Simulation summary

crystal  space group  case  method  remark  result
ZnGeAs$_2$  -  (110)-oriented slab, around 8 Å in thickness  HSE  -  electron affinity 4.34 eV
AgCuIn4  I422  neutral Cu-on-In antisite, 24-atom cell  r²SCAN  -  mean outward shift of the defect site's first shell of neighbours -0.037 Å; largest shift of a host atom 0.115 Å
TiS$_2$  P-3m1  ultrathin sheet, layer count 2  LDA  doubtful  density of states within about 0.2 eV of the Fermi level 0.161 states/eV per atom
ordered Ba$_{0.5}$Sr$_{0.5}$Zr$_{0.5}$Ti$_{0.5}$O$_3$  Pmmm  -  revPBE  -  formation energy -3.17 eV/atom
rock-salt MgSe  Fm-3m  -  LDA  -  volume 19.6 Å³/atom
ZrHfCO  R3m  neutral Zr antisite on the Hf site, 28-atom host supercell, chemical potentials taken from the elemental phases  PET-OMat-S (machine-learned potential)  -  formation energy -0.07 eV
Nb$_3$Zr$_2$C$_2$N$_3$  Cm  -  GGA-PBEsol  -  mean distance from C to its 6 nearest neighbours 2.239 Å
NiSi  -  (001)-oriented slab, around 8 Å in thickness  LDA  -  density of states within about 0.2 eV of the Fermi level 0.531 states/eV per atom
B20 SnRh (001)  -  d$_{slab}$ = 10.3 Å  r²SCAN  -  mean distance to the nearest neighbour 2.655 Å; distance between the film's outermost nuclei 8.688 Å; shortest distance between two atoms 2.619 Å
CoCu  P-6m2  (11-20) surface, 7.5 Å film  GGA-PBE  -  mean distance to the nearest neighbour 2.399 Å; distance between the film's outermost nuclei 6.254 Å; shortest distance between two atoms 2.329 Å
W3Mo4  C2/m  (001) surface, 10.5 Å film  GGA-PBE  -  mean distance to the nearest neighbour 2.634 Å; distance between the film's outermost nuclei 9.333 Å; shortest distance between two atoms 2.574 Å
GeSb$_2$SeTe$_3$  -  neutral Te vacancy (next to 3 Ge) in a sheet, 28-atom host supercell, chemical potentials taken from the elemental phases  PET-MAD-S 1.6 (machine-learned potential)  -  formation energy 1.39 eV
Al$_2$B$_2$N$_3$P  Cm  -  GGA-PBE  -  volume 11.6 Å³/atom
ordered W$_{0.5}$Mo$_{0.5}$S$_{1.5}$Se$_{0.5}$  Cm  ultrathin sheet, 1-layer  r2SCAN+D3(BJ)  doubtful  electron affinity 4.24 eV
ordered Sn$_{0.2}$Si$_{0.8}$C  P3m1  Al dopant on a Sn site, 1/7 substitution  r²SCAN  doubtful: the moment doesn't fit the electron count, so bands are partly filled on this k-mesh  net spin moment of the cell 0.556 μB; largest spin moment on one atom 0.053 μB
ordered Mg$_{0.25}$Zn$_{0.75}$O  Pmm2  N dopant on an O site (next to 2 Mg and 2 Zn), dopant: N, 12.5%  GGA-PBEsol  doubtful  net spin moment of the cell 1 μB; largest spin moment on one atom 0.389 μB